Computed values

crystal; symmetry; system; method; remark; result
Ti-Nb-Sn compound Ti₂NbSn; P4/mmm; neutral Ti-on-Sn antisite (Ti_Sn), vs. pure elements, 32 atoms/cell; optB88-vdW; doubtful: it includes the strain energy of another functional's geometry; formation enthalpy 1.61 eV
NbPtSi (niobium platinum silicide); Pnma; Fe-for-Pt substitution (Fe_Pt), 1 of 8 replaced; DFT-HSE06; -; DOS within ~0.4 eV of EF 0.372 states/eV per atom